Calculated properties

[AM05] SiSe₂ in I4̄2d, (110) face, 10.0 Å thick film (remark: doubtful: it includes the strain energy of another functional's geometry): surface energy = 0.46 J/m²
[PBEsol] YSc2N3 in C2/c: formation energy per atom = -1.97 eV per atom
[r2SCAN+D3(BJ)] Ge₃Si₂C in Imm2: density of electronic states g(E) within roughly 0.2 eV on either side of the Fermi level = 0.059 states/eV per atom
[mBJ] ordered Mg₀.₅Zn₀.₅O in R3̄m, Cu_{Mg} defect, -1.6% equibiaxial strain in (0001) ∥ cubic {111}, replacing 1 in every 7: total spin magnetic moment of the cell = 1 μ_B, maximum atom-resolved spin moment = 0.726 μ_B
[AM05] cubic Laves phase ZrZn₂, neutral Zn_{Zr} defect, supercell of 24 atoms, under zinc-rich conditions (remark: doubtful: it includes the strain energy of another functional's geometry): energy of formation = -0.31 eV
[PET-OMat-S (machine-learned potential)] ordered Cd₀.₅Hg₀.₅S in R3m, (112̄0) face, 8.4 Å thick film: surface energy = 0.25 J/m²
[LDA] ordered AlAs₀.₈₇₅Sb₀.₁₂₅ in C2, Zn_{Al} defect (site 2 of 4), site fraction 1/16 (remark: doubtful: it includes the strain energy of another functional's geometry): ΔE_sub = 1.21 eV
[LDA] InGa₂PAs₂ in Imm2, neutral As_{P} defect, calculated in a cell of 30 atoms: calculated highest occupied to lowest unoccupied eigenvalue gap = 0.175 eV